We ran B3LYP-D4/C-PCM on the fourth transition state in the aqueous cleavage of the Si-Ge bond of SiH2(GeH3)-GeH3 (a cluster model of SiGe) by F⁻ with NH4⁺ (3 further explicit waters, etchant at 1 mol/L, its parts already together, associative path; at this point: H transfer) and found that its internuclear distance of the scissile Si–Ge bond to the leaving group is 4.419 Å and its absolute value of the imaginary frequency is 1104 1/cm.
We ran B3LYP-D4/C-PCM on the second intermediate on the aqueous F⁻ pathway for breaking the Si-Ge bond of the SiH2(GeH3)-GeH3 cluster representing SiGe (1 further explicit water, etchant at 1 mol/L, associative path; at this point: with the bond broken and a new group on the center) and found that its internuclear distance of the scissile Si–Ge bond to the leaving group is 3.798 Å, its Si-F bond length (entering group) is 1.668 Å and its angle of the new bond relative to the bond to the leaving group is 177 °.
We ran B3LYP-D4/C-PCM on the third transition state in the aqueous cleavage of the Si-Ge bond of SiF3-Ge(SiH3)3 (a cluster model of SiGe) by F⁻ (3 further explicit waters, etchant at 1 mol/L, associative path; at this point: Si-Ge breaks) and found that its internuclear distance of the scissile Si–Ge bond to the leaving group is 3.724 Å and its absolute value of the imaginary frequency is 37 1/cm.
We ran B3LYP-D4/C-PCM on Si(OH)3-GeH3 + HF2⁻ + NH4⁺ in water, first intermediate of Si-Ge bond cleavage (cluster model of SiGe) (3 further explicit waters, etchant at 1 mol/L, its parts already together, associative path; at this point: adduct) and found that its internuclear distance of the scissile Si–Ge bond to the leaving group is 2.401 Å, its Si-F bond length (entering group) is 1.760 Å and its angle of the new bond relative to the bond to the leaving group is 90 °.
When transition state 1 in the aqueous-phase Si–Ge scission of the SiGe model cluster SiH2(GeH3)-GeH3 by HF (6 further explicit waters, etchant at 1 mol/L, associative path; at this point: Si-F forms) is calculated with B3LYP-D4/C-PCM, the internuclear distance of the scissile Si–Ge bond to the leaving group is 2.470 Å, the absolute value of the imaginary frequency is 96 1/cm, the interatomic distance r(Si-F) for the developing bond is 2.102 Å and the angle between the forming bond and the leaving-group bond is 176 °.
When the first intermediate along the pathway for F⁻-induced breaking of the Si-Ge bond of Si(OH)3-Ge(GeH3)3 in water, with Si(OH)3-Ge(GeH3)3 as a SiGe cluster model (3 further explicit waters, etchant at 1 mol/L, associative path; at this point: adduct) is calculated with B3LYP-D4/C-PCM, the internuclear distance of the scissile Si–Ge bond to the leaving group is 2.555 Å, the Si-F bond length (entering group) is 1.725 Å and the angle of the new bond relative to the bond to the leaving group is 177 °.
We ran B3LYP-D4/C-PCM on the first transition state in the aqueous oxidation of the Si-Ge bond of SiH(OH)2-GeH3 (a cluster model of SiGe) by H2O2 with F⁻ (3 further explicit waters, etchant at 1 mol/L, its parts already together, multistep oxidation; at this point: Si-F forms) and found that its internuclear distance of the scissile Si–Ge bond to the leaving group is 2.384 Å, its absolute value of the imaginary frequency is 84 1/cm, its interatomic distance r(Si-F) for the developing bond is 2.296 Å and its angle between the forming bond and the leaving-group bond is 78 °.
When the first TS in the Si-Ge bond-breaking reaction of OH⁻(aq) with the SiGe model cluster SiH2(GeH3)-GeH3 (6 further explicit waters, etchant at 1 mol/L, associative path; at this point: Si-O forms) is calculated with B3LYP-D4/C-PCM, the internuclear distance of the scissile Si–Ge bond to the leaving group is 2.388 Å, the absolute value of the imaginary frequency is 125 1/cm, the interatomic distance r(Si-O) for the developing bond is 2.290 Å and the angle between the forming bond and the leaving-group bond is 82 °.